First-principles data

compound; space group; system; functional; remark; result
I-adsorbed InP(110) (θ = 5.4 I/nm², initially adsorbate-free surface); -; 1.47 nm² cell; r2SCAN+rVV10; "a rebuilt layer, which a real surface needn't reach; this method missed its lab check on level shifts"; shift of the vacuum level from the unmodified surface (against the potential deep in the slab) 1.03 eV
W(110), with half a layer of O in threefold hollows (2×1); -; "surface W atom (bonded to H, O and 10 W, and to S of the adsorbate; 1.1 Å below the adsorbate-free surface's top heavy atom) beside the adsorbed product of the step H2S → SH* + H* (H2S dissociates at a bond to H), coverage 0.88 per nm²"; RPBE ΔSCF on r2SCAN+rVV10 geometries; "its lab check passed, but had no case like this; the product may have lower forms"; "core-level W 4f7/2 binding energy (from the Fermi level, calibrated to one measured line) 31.68 eV; core-level W 4f7/2 binding-energy shift (relative to the substrate's own line) 0.29 eV"
the aqueous cleavage of the Si-Si bond of SiHF2-SiH3 (a cluster model of silicon) by F⁻ with NH4⁺; -; 3 further explicit waters, etchant at 1 mol/L, its parts already together, associative path; LC-ωPBE-D3(BJ)/SMD//B3LYP-D4; "this method missed its lab check; in ωB97M-V/SMD it lies below a neighboring minimum, so is no barrier from that side"; Gibbs energy of the third transition state relative to the separated reactants (2 H transfers, 25 °C) 47.9 kJ/mol
Mn substituting for Cu at the Σ5 (310)[001] symmetric tilt grain boundary in θ-CuAl2; -; 2.2 solute atoms per nm²; PBEsol + Landauer transport; "the same calculation in r2SCAN missed its lab check on pure metals' clean boundaries; may include another fault beside the boundary; the solute hardly binds there; the solute's site lies off the boundary plane; the functionals differ widely on the added resistance; what a magnetic solute adds depends strongly on the functional; the functionals differ on the solute's moment; may not be converged"; "specific resistance added to the clean boundary's 0.337 fΩ m²; specific resistance 0.784 fΩ m²; mean electron reflection probability 42.9 %; Landauer conductance per area 0.5462 ×10¹⁵ S/m²"
HfSiO₄; I4₁/amd; Pt dopant on a Si site; hybrid DFT (HSE06); -; "distance from the Pt atom to its nearest neighbour, O (charge +2) 1.78 Å; displacement of the Pt atom from the lattice site (charge +2) 0.31 Å; distance from the Pt atom to its nearest neighbour, O (charge +1) 1.82 Å; displacement of the Pt atom from the lattice site (charge +1) 0.02 Å; distance from the Pt atom to its nearest neighbour, O (charge 0) 1.85 Å; displacement of the Pt atom from the lattice site (charge 0) 0.05 Å"
amorphous In-Ga-O with In:Ga = 1:1; -; "O atom (of a hydroxyl; neighbours Ga at 1.94 Å (which has 6 O), In at 2.09 Å (4 O); H at 1.002 Å; 1.0 Å from the defect) at interstitial H (charge -1; as a hydroxyl; nearest metals Ga at 2.3 Å, In at 2.6 Å, In at 2.7 Å, Ga at 2.7 Å and Ga at 2.7 Å)"; HSE06 ΔSCF on r2SCAN geometries; "a learned potential made the glass; metals trap two of the electrons, and in HSE06 such forms are almost never as stable as charge +1; includes a lasting rearrangement of the glass; without the cell's charged background, about 0.2 eV higher per unit of positive charge"; core-level O 1s binding-energy shift (relative to its element's mean in the defect-free film) 0.32 eV
surface reaction cyclo[CH(CH₃)CH₂N(CH₃)₂SiHO](ads) → cyclo[CH(CH₃)CH₂N(CH₃)₂SiO](ads) + H(ads) on Ni(111); -; -; optB88-vdW//rev-vdW-DF2; not checked against measurements; reaction energy (each species adsorbed separately) -0.34 eV
Mo; Im3̄m; ordered alloy with niobium at a site fraction x = 1/16 on the molybdenum sublattice, neutral Mo15Nb cell of symmetry Pm-3m, in tension along [100], other stresses relaxed; DFT (PBEsol); "not checked against measurements; earlier instabilities weren't tested"; "ideal tensile strength (first peak of the true stress) 29.9 GPa; engineering tensile strain at the peak stress 12.5 %"